(10-11) rhombohedral Pt-Ag compound Pt<sub>4</sub>Ag surface [No. 166], 9.5 Å slab by r2SCAN+D3(BJ)-ATM → theoretical electronic band gap 0.00 eV
monoclinic cadmium mercury zinc telluride CdHg<sub>2</sub>Zn<sub>2</sub>Te<sub>5</sub> [No. 5] by r2SCAN → volume 32.4 Å3/atom
orthorhombic Sn<sub>4</sub>Cd<sub>2</sub>Te<sub>3</sub>S<sub>3</sub> [No. 38] by LDA → volume 25.7 Å3/atom
Y2Pt2Pd4B [I4/mmm] by HSE06 → density of states N(E) averaged over approximately E<sub>F</sub> ± 0.4 eV 0.297 states/eV per atom
hexagonal cesium ytterbium sulfide CsYbS<sub>2</sub> [No. 194], Br on the S site (BrS), 1-in-16 replacement by r2SCAN (remark: doubtful) → energy of substitution -1.46 eV
hexagonal zirconium tin sulfide Zr<sub>5</sub>Sn<sub>3</sub>S [No. 193], neutral Sn self-interstitial (Sn<sub>i</sub>), 36-site supercell by N12 (remark: doubtful: the average over energy may be far from the value at the Fermi level itself, and can even change the other way) → density of states N(E) averaged over approximately E<sub>F</sub> ± 0.4 eV 0.508 states/eV per atom
tetragonal Y<sub>2</sub>SiSe [No. 123], neutral interstitial B atom (B<sub>i</sub>), 32-site supercell by r2SCAN → density of states N(E) averaged over approximately E<sub>F</sub> ± 0.4 eV 0.248 states/eV per atom
tetragonal Cr-Mo-Au compound Cr<sub>2</sub>MoAu<sub>12</sub> [No. 87] by PET-OMat-S (machine-learned potential) → G<sub>VRH</sub> 34.96 GPa, polycrystalline Young's modulus (Hill) 94.00 GPa, elastic stiffness c11 134.0 GPa, elastic stiffness c12 66.90 GPa, elastic stiffness c13 93.32 GPa, elastic stiffness c33 141.8 GPa
hexagonal barium calcium arsenide BaCaAs<sub>2</sub> [No. 187], Ge on the As site (GeAs), 1-in-16 replacement by optB88-vdW (remark: doubtful: it includes the strain energy of another functional's geometry) → energy of substitution 1.45 eV
monoclinic Cu2CdGeSSe3(010) surface [Cm, monoclinic], d_slab = 16.0 Å by HSEsol → theoretical minimum direct energy gap 1.457 eV
monoclinic lithium scandium indium telluride Li<sub>4</sub>Sc<sub>3</sub>InTe<sub>8</sub> [No. 12] by HSE06 → formation energy from the elements -1.17 eV per atom
NaCl-type SnSe, Li on the Sn site (LiSn), 1-in-16 replacement by r2SCAN (remark: doubtful) → energy of substitution -1.73 eV
(010) monoclinic LiCrGe<sub>2</sub>O<sub>6</sub> surface [No. 15], 8.5 Å slab by HSE12 (remark: doubtful: it includes the strain energy of another functional's geometry) → surface energy 1.80 J m-2
monoclinic FePSe [No. 14], neutral vacancy on the Fe sublattice (VFe), 48-atom supercell, referenced to the pure elements by PBEsol → ΔE<sub>f</sub> 3.37 eV
monoclinic barium silver bismuth sulfide Ba<sub>2</sub>Ag<sub>5</sub>BiS<sub>6</sub> [No. 12] by MS0 → theoretical max. energy gap near E<sub>F</sub> 1.427 eV, theoretical occupied-unoccupied gap 1.427 eV
1T-ZrS<sub>2</sub> by r2SCAN+rVV10 → volume 22.8 Å3/atom